Calculated properties

We ran r2SCAN meta-GGA on KLiZnS2 in I-4m2 and found that its hole mass (in the ab plane) is 2.2 m_e and its hole mass (along c) is 0.89 m_e.
We ran r2SCAN meta-GGA on LiAg(BF4)2 in P-3m1 and found that its hole mass (in the ab plane) is 34 m_e.
We ran r2SCAN meta-GGA on RbKReF6 in P-31c and found that its hole mass (in the ab plane) is 47 m_e and its hole mass (along c) is 24 m_e.
When LaGaSe2 in C2 is calculated with r2SCAN+rVV10, the hole mass (along a) is 0.25 m_e, the hole mass (along b) is 0.28 m_e and the hole mass (normal to the ab plane) is 6.2 m_e.
When Na6Be2O5 in P42/mnm is calculated with r2SCAN meta-GGA, the hole mass (in the ab plane) is 2.7 m_e.
When LaAg3F12 in R-3c is calculated with r2SCAN meta-GGA, the hole mass (in the ab plane) is 28 m_e and the hole mass (along c) is 6.5 m_e.
We ran r2SCAN+rVV10 on C12H17N3O2S in Pc and found that its hole mass (at 19° from [10−1]) is 5.5 m_e and its hole mass (at 10° from [101]) is 12 m_e.
When Li2Hf(OH)6 in R-3 is calculated with r2SCAN+rVV10, the hole mass (in the ab plane) is 3.3 m_e and the hole mass (along c) is 3.9 m_e.
When h-BN-type ZnO in P63/mmc is calculated with r2SCAN meta-GGA, the hole mass (in the ab plane) is 2.9 m_e and the hole mass (along c) is 0.51 m_e. When ZnO (wurtzite, P63mc) is measured, the hole mass is 0.59 m_e (in the basal plane, B valence band) and the hole mass is 0.59 m_e (along c, A valence band).
When Rb3K2AuBi2 in R-3m is calculated with r2SCAN+rVV10, the hole mass (in the ab plane) is 3.0 m_e and the hole mass (along c) is 0.97 m_e.
When Sb4O4(SO4)(OH)2 in Pca21 is calculated with r2SCAN meta-GGA, the hole mass (along b) is 1.5 m_e, the hole mass (along a) is 1.7 m_e and the hole mass (along c) is 46 m_e.
When LiCa3SbO6 in R-3c is calculated with r2SCAN meta-GGA, the hole mass (in the ab plane) is 3.5 m_e and the hole mass (along c) is 3.4 m_e.
When U(PO4)(OH) in Cmce is calculated with r2SCAN+U, the hole mass (along b) is 39 m_e.
We ran r2SCAN+rVV10 on FrGdS2 in R-3m and found that its hole mass (in the ab plane) is 1.2 m_e and its hole mass (along c) is 2.3 m_e.
When KH3Cl4 in R-3c is calculated with r2SCAN meta-GGA, the hole mass (in the ab plane) is 14 m_e and the hole mass (along c) is 9.3 m_e.
When Rb3Li2GaMo4O16 in I-42d is calculated with r2SCAN meta-GGA, the hole mass (in the ab plane) is 35 m_e.
We ran r2SCAN+rVV10 on C12H12Cl4N2O4 in C2/c and found that its hole mass (along b) is 2.9 m_e and its hole mass (along c) is 6.0 m_e.
We ran r2SCAN+U+rVV10 on KNaFeBr4 in P21 and found that its hole mass (along b) is 9.9 m_e.
We ran r2SCAN meta-GGA on AlSnO3 in P-31m and found that its hole mass (in the ab plane) is 2.0 m_e and its hole mass (along c) is 0.27 m_e.
We ran r2SCAN meta-GGA on MnGa2PoO8 in Cmmm and found that its hole mass (along a) is 2.1 m_e, its hole mass (along b) is 3.9 m_e and its hole mass (along c) is 8.4 m_e.
We ran r2SCAN meta-GGA on Rb2CoAgH6 in P-3m1 and found that its hole mass (along c) is 5.0 m_e.
We ran r2SCAN+U on alluaudite-type NaMn3(HPO4)2(PO4) and found that its hole mass (along b) is 1.8 m_e, its hole mass (at 2° from a) is 5.7 m_e and its hole mass (at 2° from the normal to the ab plane) is 32 m_e.
We ran r2SCAN meta-GGA on AgSb(SO4)2 in R-3 and found that its hole mass (in the ab plane) is 4.0 m_e and its hole mass (along c) is 4.9 m_e.
We ran r2SCAN+rVV10 on C13H6S12 in P-1 and found that its hole mass (at 3° from the normal to the ac plane) is 0.80 m_e, its hole mass (along a) is 1.9 m_e and its hole mass (normal to the ab plane) is 11 m_e.